First-principles data

[DD-r²SCAN] zinc-blende AlAs (space group F4̄3m), Te_As, global-minimum configuration found for each charge state (remark: not checked against measurements): isotropic elastic dipole in charge state +1 with the Fermi level at the VBM (positive for lattice expansion) = 5.5 eV
[LDA] polar orthorhombic (Pca21) Hf0.25Zr0.75O2 with Ga on 12.5% of the cation sites and compensating vacancies on 3.12% of the O sites, stress-free, one quasi-random Zr21Hf7Ga4O62 cell (remark: not checked against measurements; the polar phase is strongly distorted): average ion-clamped dielectric constant ε_∞ = 5.23
[r²SCAN] defect complex of an oxygen vacancy and an added chlorine atom near the a-Al₂O₃/a-SiO₂ heterointerface, within non-crystalline Al₂O₃, 1.2 Å from interface no. 1 (remark: one site in one model; shallow levels aren't counted; includes a wider rearrangement of the stack): stable charge state at the a-Al₂O₃ VBM = 1 e, equilibrium defect charge in the n-type limit, E_F = E_C of amorphous Al₂O₃ = -1 e
[r²SCAN ΔSCF] monoclinic HfO2 (space group P21/c), Sc on Hf's site next to a vacancy of O, charge -1, on the O site with 4 Hf at 2.14 to 2.25 Å, atom: Sc with 6 O at 2.06 to 2.31 Å, part of the defect (remark: such values missed their lab check, which had only other elements): Sc 2p XPS chemical shift vs. Sc on the Hf site (q = -1) = -0.79 eV, initial-state component of the Sc 2p XPS chemical shift, referenced to scandium substituting for hafnium in the -1 charge state = -0.21 eV, final-state contribution to the Sc 2p core-level shift relative to Sc on the Hf site in charge state -1 = -0.58 eV
[HISS] ordinary Ge–Ge bond in the vicinity of the interface of nitrided GeO₂ with (001) germanium, 0.1 Å into the amorphous GeO2 from interface 2, at a site bonded to 3 Ge + 1 O, Fermi level at the VBM of Ge (remark: one site in one model; not checked against measurements): E_f(q = 0) relative to the neutral as-built site = 0.00 eV, E_f(q = -2) relative to the neutral as-built site = 3.28 eV
[r²SCAN] C (space group Fd3̄m), Si_C-V_C, spin magnetic moments of 1 and 0 μB in charge states -1 and -2, respectively: generalised configuration coordinate offset ΔQ between the -1 and -2 charge states = 0.20 amu^½ Å, maximum atomic displacement between charge states -1 and -2 = 0.02 Å
[HSE06] orthorhombic Sb₂Se₃, Taᵢ (remark: this charge state isn't settled): d_min(Ta–Se), q = +5 = 2.40 Å, d_min(Ta–Se), q = -1 = 2.34 Å
[r²SCAN+rVV10 on r²SCAN geometries] Mo (space group Im3̄m), (100) cleavage through a layer of substitutional Ir on Mo sites, iridium sheet concentration 2.52/nm², equivalent to 1 in every 4 primitive planar cells, neutral supercell, split at an interlayer distance of 1.58 Å (remark: not checked against measurements; r2SCAN probably overstates the clean faces' magnetism): W_sep(with Ir) − W_sep(pure) per Ir atom for rigid cleavage = -1.40 eV, ideal cleavage strength (rigid separation, estimated at the opening where the r2SCAN stress peaks) = 41.5 GPa, estimated change in peak cohesive stress (σ_max − σ_max,pure)/σ_max,pure at the r2SCAN peak-traction opening = -6.9 %
[r²SCAN] non-crystalline Ga₂O₃, O atom (bonded to 3 Ga; 3.43 Å from the defect) at interstitial H (charge -1; as a hydroxyl; nearest metals Ga at 2.4 Å, Ga at 2.4 Å, Ga at 2.9 Å, Ga at 3.3 Å and Ga at 3.4 Å) (remark: not checked against measurements; a learned potential made the glass; metals trap two of the electrons; includes a lasting rearrangement of the glass; without the cell's charged background, about 0.2 eV higher per unit of positive charge; with the core hole its sign may differ): initial-state contribution to the O 1s binding energy shift from the average over O atoms in the defect-free film = 0.30 eV, initial-state O 1s core-level shift (CLS) from the same atom's binding energy in the pristine structure = 0.09 eV
[LAK on r²SCAN geometries] amorphous indium gallium zinc oxide with an atomic ratio of In:Ga:Zn = 5:1:3, Zn atom (with a share of the trapped electrons; neighbours O at 2.00, 2.02 and 2.03 Å; nearest metal Ga at 2.46 Å; 1.57 Å from the defect) at an O vacancy (charge 0; the missing O was bonded to 1 In, 1 Ga and 1 Zn; nearest metals Ga at 1.4 Å, Zn at 1.6 Å, In at 2.1 Å, Zn at 3.3 Å and Zn at 3.4 Å) (remark: such values missed their lab check; a learned potential made the glass): ⁶⁷Zn NQCC (C_Q) = 12.5 MHz, asymmetry η_Q of the quadrupole coupling tensor = 0.65
[r²SCAN+rVV10] α-cristobalite SiO₂(101) surface with 4.9 single silanol groups per nm², band of the O-H stretch of OH bonded to In (2 modes per cell) at the reacting site before the step In-O-H* + HfCl4 → In-O-HfCl3* + HCl (earlier: InMe3 binds at O-H and loses Me as CH4, then H2O replaces the grafted group's Me with OH, releasing CH4 (twice)), 1.6 nm² surface cell: average interatomic distance in the bonds that stretch = 0.962 Å, Cartesian force constant of the bonded pair projected onto the bond axis = 50.2 eV/Å²
[r²SCAN+rVV10] EtSH adsorbed on bare β-Si3N4(10-10), coverage 0.76 per nm², intact (remark: not checked against measurements): adsorption energy, defined as E(adsorbate/surface) − E(surface) − E(free adsorbate) = -1.83 eV
[PBEsol ΔSCF on r²SCAN+rVV10 geometries] dimerized Ge(100) (2×1) fully covered by OH/H pairs, one per dimer, with the OH groups in line along one side of the row, Si atom (in Cl2HSi; bonded to H and 2 Cl, and to O of the surface) of reacted SiH2Cl2 (split into Cl2H2OSi (with OH from the slab, with no bond to the surface) and H (on Ge)), surface concentration Γ = 0.78 nm⁻² (remark: not checked against measurements; other products may be lower): Si 2p3/2 core-level shift relative to Si bonded to 2 H and 2 Cl in gas-phase SiH₂Cl₂ = -1.27 eV
[PBEsol with a finer k-mesh on r²SCAN+rVV10 geometries] w-Al₀.₆₇Sc₀.₃₃N(0001) capacitor (Mo(110) electrodes, shorted, V = 0), 8 cation planes thick, ordered alloy with zigzag chains of the rarer cation, bcc Mo strained to fit the film, abrupt single-domain model, with 1/3 N added for each outermost cation at its top interface, polarized toward the top interface (remark: the same calculation in HSE06 missed its lab check): Φ_n (P pointing away from the interface) = 0.82 eV, E_C − E_F at the interface that the polarisation points towards = 1.30 eV, hole barrier height for polarization directed away from the interface = 2.05 eV, Schottky barrier for holes Φ_Bp (P toward the contact) = 1.56 eV
[LAK on r²SCAN geometries] amorphous oxide of In and Ga in the atomic ratio 1:5, Ga atom (bonded to 4 O; 2.33 Å from the defect) at an O vacancy with two H 3.9 and 4.1 Å away (charge 0; as two H on metals; the missing O was bonded to 3 Ga; the metals nearest to the vacant site are Ga at 2.1 Å, Ga at 2.1 Å, Ga at 2.8 Å, Ga at 2.9 Å and Ga at 2.9 Å) (remark: such values missed their lab check; a learned potential made the glass; includes a lasting rearrangement of the glass; the sign means little, as η is near 1): C_Q(⁷¹Ga) = -22.7 MHz
[PBEsol at r²SCAN's lattice] 2H-AlN, Ca_Al-Si_Al, charge 0, C1 symmetry, local vibrational mode: the only one, mainly a stretch of N-Si (remark: may lie within the host's longitudinal optical band): harmonic frequency = 909 1/cm